Calculated properties

[r²SCAN] monoclinic HfO2 [P2_1/c], C_O–Sc_Hf, charge +2, at a 3-fold site of O, C1 symmetry, atom: the defect's C, with 2 O, 2 Hf and 1 Sc as neighbours: highest single-atom vibrational wavenumber with all other atoms frozen = 885 1/cm, ν̃_E (intermediate-stiffness axis, all other atoms fixed) = 714 1/cm, Einstein wavenumber along the softest principal axis (all other atoms fixed) = 488 1/cm
[r²SCAN] 4H-SiC [P6_3mc], C_i–C_i, 4H polytype, charge 0, Cs symmetry, atom: one of the defect's two C, with 2 C and 1 Si as neighbours: highest single-atom vibrational wavenumber with all other atoms frozen = 1342 1/cm, ν̃_E (intermediate-stiffness axis, all other atoms fixed) = 1060 1/cm, Einstein wavenumber along the softest principal axis (all other atoms fixed) = 466 1/cm
[r²SCAN] β-Si3N4, C_Si–Ti_Si, charge 0, Cs symmetry, atom: the defect's C, with 4 N as neighbours: highest single-atom vibrational wavenumber with all other atoms frozen = 794 1/cm, ν̃_E (intermediate-stiffness axis, all other atoms fixed) = 767 1/cm, Einstein wavenumber along the softest principal axis (all other atoms fixed) = 762 1/cm
[PBEsol at r2SCAN's lattice] alpha-quartz SiO2, Ge_Si–O_i, charge -2, C1 symmetry, atom: the defect's O, with 1 Si and 1 Ge as neighbours: highest single-atom vibrational wavenumber with all other atoms frozen = 713 1/cm
[r²SCAN] Si, Au_Si–H_i, charge +1, C1 symmetry, atom: the defect's H, with 1 Si and 1 Au as neighbours (remark: a nearby empty level may soften the modes too much): highest single-atom vibrational wavenumber with all other atoms frozen = 1508 1/cm, ν̃_E (intermediate-stiffness axis, all other atoms fixed) = 1136 1/cm, Einstein wavenumber along the softest principal axis (all other atoms fixed) = 397 1/cm